Calculated properties

Formula	Space group	System	expt.	Method	Result
Rb2SBr4	I4/mmm, #139	-	-	evGW@r²SCAN	calculated lowest direct bandgap 5.186 eV
C14H10	P21	at 2 GPa	-	vdW-DF3-opt1	calculated lowest direct bandgap 2.582 eV
α-mercuric sulfide	-	+3% [1-100]/[11-20] shear strain	unstrained HgS (α (cinnabar, hexagonal), P3121): band gap 2.0 eV	SCAN0	calculated lowest direct bandgap 3.423 eV
Ag2HfSO6	Fm-3m, #225	P = 5 GPa	-	DFT (LDA)	calculated lowest direct bandgap 2.495 eV
ordered W0.5Mo0.5Se0.25Te1.75	P3m1, #156	-	-	DFT-HSE06	calculated lowest direct bandgap 0.920 eV
RbLiCuP	P21/m, #11	-	-	PBE0	calculated lowest direct bandgap 2.413 eV
ordered Ba0.5Ca0.5Zr0.5Ti0.5O3	P4mm, #99	-	-	DFT-HSE06	calculated lowest direct bandgap 3.591 eV
YSbCu2Te4	P2/m, #10	-	-	DFT-PBEsol	calculated lowest direct bandgap 0.921 eV
RuO4	C2/c	at 3 GPa	-	B1WC	calculated lowest direct bandgap 3.469 eV
krypton	Fm-3m, #225	P = 2 GPa	Kr (solid, Fm-3m) at ambient pressure: band gap 11.6 eV (single crystal)	HSE06+D3	calculated lowest direct bandgap 8.851 eV; median optical transition energy 14.24 eV
aluminium arsenate	C2221, #20	-	-	BLYP	calculated lowest direct bandgap 4.335 eV
C5H5NO	P41212, #92	P = 2 GPa	-	MS1	calculated lowest direct bandgap 3.453 eV